Calculated properties

ordered Hf0.5Zr0.5C(110) surface (P4/mmm, tetragonal) (4.6 Å thin film) was studied in DFT (PBE) (remark: doubtful: it includes the strain energy of another functional's geometry), where its surface energy per unit area equals 1.7 J/m². Within r2SCAN meta-GGA, HfSnO4(110) surface (I41md, tetragonal) (4.8 Å thin film) is found to have an E_vac − E_CBM of 5.1 eV. Within DFT-LDA, a Sb_{Si} center (site 4 of 5) in TiSiC2 (Cm, monoclinic) (20% Sb doping) (remark: doubtful) is found to have a net spin magnetization integrated over the cell of 0.003 μ_B and a highest spin magnetic moment among all atomic sites of 0.001 μ_B. W substituting for Ti (next to 2 C and 4 N) in Ti5CN4 (I4/m) (1 in 15) was studied in TPSS, where its near-Fermi-level density of states (DOS, window half-width ≈ 0.4 eV) equals 0.406 states/eV per atom. An Al_{In}[0] center in InGa2AlSb4 (Pmm2, orthorhombic) (-2.25% biaxial strain in the (100) plane ({100} in the parent tetragonal cell), 32-atom supercell, referenced to the pure elements) was studied in PET-OMat-S (machine-learned potential), where its formation energy E_f equals -0.3 eV. In the lab, CdS (P63mc) shows a band gap of 2.4 eV (bulk). Within revTPSS, wurtzite cadmium sulphide (P63mc, hexagonal) is found to have a theoretical minimum direct band gap of 1.375 eV. Within DFT (PBE), ZrNiSi2(100) surface (Pmn21, orthorhombic) (3.9 Å thin film) is found to have a surface energy per unit area of 1.5 J/m². Within DFT (PBE), alpha-germanium telluride(11-20) surface (R3m, rhombohedral) (6.3 Å thin film) is found to have a theoretical minimum direct band gap of 0.685 eV. Within DFT (PBEsol), a B_{P}[0] center (next to 4 B) in AlB2P3 (P3m1, trigonal) (pure-element reservoirs, 24-atom supercell) is found to have a formation energy E_f of 2.7 eV. Within DFT (PBEsol), a Ge_{Sb} center in Hf6NiSb2 (P31m, trigonal) (site fraction 1/6) is found to have a near-Fermi-level density of states (DOS, window half-width ≈ 0.4 eV) of 0.671 states/eV per atom. Within HSE06@PBE, a sheet of LaBiO2I2 (P4mm) (3 layers) is found to have a theoretical bandgap energy of 1.6 eV. Within DFT (PBEsol), a V_{Ta}[0] center in Li2TaNbO6 (R3, rhombohedral) (40-atom host supercell) is found to have an average outward breathing displacement of the defect's nearest neighbours of 0.300 angstrom and a maximum host-atom displacement of 0.627 angstrom.